Simulation summary

MACE-MPA-0 (machine-learned potential) gives HfOTi2 in Cmmm, No. 65 a lowest q = 0 optical phonon frequency ν_opt (minus sign if imaginary) of 102.1 cm^-1. PBEsol gives Ti2HfNbRu4 in P4/mmm a lowest q = 0 optical phonon frequency ν_opt (minus sign if imaginary) of 121.1 cm^-1, a phonon-induced electrical resistivity parallel to the basal plane at room temperature of 14.96 micro-ohm cm, a ρph(300 K) along c of 15.19 micro-ohm cm, an e-ph coupling constant of 0.329 and an electron MFP at room temperature of 14.28 nm. r²SCAN predicts that cubic antiperovskite potassium auride oxide has a lowest q = 0 optical phonon frequency ν_opt (minus sign if imaginary) of 50.26 cm^-1. r²SCAN gives RbKCaH4 in I4mm (+1.8% shear strain between [001] and [100]) a lowest q = 0 optical phonon frequency ν_opt (minus sign if imaginary) of 67.08 cm^-1, an average ε∞ of 2.761 and a direction-averaged n(0) of 1.662. PBEsol gives Nb2Ta4W3 in P-3m1, No. 164 (with the lattice vectors of Nb2W3Mo4) a lowest q = 0 optical phonon frequency ν_opt (minus sign if imaginary) of 99.48 cm^-1. PET-OMat-S (machine-learned potential) predicts that Hg2MgMnTe4 in P-4m2, No. 115 (remark: not the ground state) has a lowest q = 0 optical phonon frequency ν_opt (minus sign if imaginary) of 22.58 cm^-1. PBEsol gives AgAlNi2O4 in I-42m, No. 121 (under biaxial strain of -1.2% in the (110) plane) a lowest q = 0 optical phonon frequency ν_opt (minus sign if imaginary) of 50.78 cm^-1. PBEsol gives CaGa6Pt in P4/mmm, No. 123 a lowest q = 0 optical phonon frequency ν_opt (minus sign if imaginary) of 52.71 cm^-1, a phonon-induced electrical resistivity parallel to the basal plane at room temperature of 15.70 micro-ohm cm, a ρph(300 K) along c of 31.55 micro-ohm cm, an e-ph coupling constant of 0.536 and an electron MFP at room temperature of 8.428 nm.